Calculated properties

Calculations on perovskite BaZrO3 with 1 La for Ba and 1 Li for Ba in 8 formula units (lowest arrangement found, stress-free, space group Pm, pseudocubic axes a ≤ b ≤ c) with r2SCAN+rVV10 (remark: this method missed its lab check; the cell is polar, so this may be a frozen ferroelectric's response) yield a soft-mode frequency along the a axis of 38 cm⁻¹, a soft TO mode frequency for E ∥ b of 123 cm⁻¹, an ω_soft (E ∥ c) of 38 cm⁻¹, a Δε_soft/ε_ion along a of 0.48, a soft-mode fraction of the ionic dielectric constant along b of 0.10 and a soft-mode fraction of the ionic dielectric constant along c of 0.55. Calculations on Ti_{Mg}-N_{O} in B1 MgO (charge -1, spin 1, about C2 symmetry, nucleus: O with 5 Mg at 2.02 to 2.14 Å and 1 Ti at 2.20 Å, 2.2 Å from the atom with the most spin, mean of 2 alike) with DD-PBE0 on HSE06 geometries yield an isotropic hyperfine interaction with the oxygen-17 nucleus of 0.63 MHz, a ¹⁷O anisotropic HFCC A_aniso (A∥ = A_iso + 2A_aniso) of 1.27 MHz, an eQV_zz/h at the ¹⁷O nucleus of 0.19 MHz and a site spin magnetisation (Voronoi-cell integration) of 0.046 electrons. With PBEsol, we obtain for the band of the rock of CH3 bonded to Ru and Si (the 2nd highest in wavenumber of 3 such; one mode per cell) at the reacting site before the step SiMe3* → SiMe2* + Me* (earlier: SiMe3(NMe2) dissociates at its bond to NMe2) on adsorbate-free Ru(0001) (cell area 1.0 nm²) (remark: not checked against measurements) an IR band intensity per simulation cell (electric field along the surface normal) of 0.2 km/mol. Calculations on an In atom (bonded to 6 O at 2.09 to 2.37 Å) in amorphous In2O3 (defect-free, quenched sample 5) with r²SCAN (remark: such values missed their lab check, which had only other elements; a learned potential made the glass) yield a ¹¹⁵In quadrupole coupling C_Q (eQV_zz/h) of 178 MHz and an electric field gradient asymmetry parameter of 0.43. Calculations on a Ga atom (bonded to 4 O; 3.58 Å from the defect) at interstitial H (charge -1; as a hydroxyl; nearest metals Zn at 2.7 Å, Ga at 2.7 Å, Ga at 2.9 Å, In at 2.9 Å and Ga at 3.2 Å) in amorphous oxide with a metal composition of In:Ga:Zn = 1:3:2 with r²SCAN (remark: not checked against measurements; a learned potential made the glass; metals trap two of the electrons, and in HSE06 such forms are almost never as stable as charge +1; without the cell's charged background, about 0.2 eV higher per unit of positive charge; with the core hole its sign may differ) yield an initial-state chemical shift of the Ga 1s binding energy from its mean in the defect-free film of 0.30 eV and an initial-state Ga 1s core-level shift (CLS) from the same atom's binding energy in the pristine structure of -0.12 eV. With binary-encounter-Bethe (BEB) theory on G0W0 levels//ωB97X-D3(BJ), we obtain for gaseous SbH2(SH) (name: dihydrido(sulfanyl)antimony) (remark: not checked against measurements) a total electron-impact ionization cross section at 10 eV of 0.104 Å², a total electron-impact ionization cross section at 12 eV of 0.947 Å², a total electron-impact ionization cross section at 15 eV of 2.76 Å², a total electron-impact ionization cross section at 20 eV of 5.41 Å², a total electron-impact ionization cross section at 30 eV of 8.53 Å² and a total electron-impact ionization cross section at 50 eV of 10.2 Å². With CCSD(T)//ωB97X-D3(BJ), we obtain for the gas-phase ion-pair formation e⁻ + SnCl3(OEt) → SnCl3⁻ + OEt⁺ (rearranged) + e⁻ (remark: not checked against measurements) a 0 K thermochemical limit for the reaction of 5.43 eV. Calculations on aqueous [Cu(C8H4O4)(H2O)2]⁻ (T-shaped, singlet, ligand bound by 1 carboxyl O; ligand, in any protonation state: phthalate) with ωB97M-V/SMD//B3LYP-D4 with no outer waters yield an IAO charge on Cu of 0.72 e, an intrinsic atomic orbital charge on the phthalate ligand of -1.76 e, an average IAO charge per water ligand of 0.02 e and a charge of the most positive hydrogen atom in the intrinsic atomic orbital basis of 0.441 e. Calculations on one Re atom on free-standing monolayer 1T-PtS2 with two S vacancies, one in each face and as close as they can be with rev-vdW-DF2 on r2SCAN+rVV10 geometries (remark: the same calculation in r2SCAN+rVV10 missed its lab check; the empty opening is metastable; a lower state that displaces an atom of the sheet isn't counted) yield an Eb at the lowest-energy site, relative to the free atom (positive = bound) of 5.71 eV. Calculations on Ir(MeCp) adsorbed on Ir(100) with rev-vdW-DF2 yield a shortest bond from adsorbate Ir to surface Ir of 2.60 Å, a d_max(Ir-C) within the adsorbate of 2.25 Å and a maximum C-C bond length within the adsorbate of 1.49 Å. With ωB97X-D3(BJ), we obtain for a reaction intermediate of NbHF4 + BH3 → NbH2F3 + BH2F (ligand exchange, gas phase) (S = 0, new bonds formed and old bonds not yet broken) a scissile Nb–F bond distance of 2.12 Å, a bond order (Mayer) of the Nb–F bond broken on going from reactants to products of 0.35, a scissile B–H bond distance of 1.34 Å, a bond order (Mayer) of the B–H bond broken on going from reactants to products of 0.47, a niobium–hydrogen distance for the bond that the reaction forms of 1.88 Å and a Nb-H Mayer bond order (bond formed by the reaction) of 0.50. With r²SCAN, we obtain for H_{i}-Y_{Al} in wurtzite AlN in P63mc (charge -1, Cs symmetry, local vibrational mode: the 2nd highest of 3) a deuterium isotopic shift Δν in the harmonic approximation (D substituted for the defect H) of -425.7 cm⁻¹ and a harmonic H/D frequency ratio with the defect's H replaced by D of 1.385.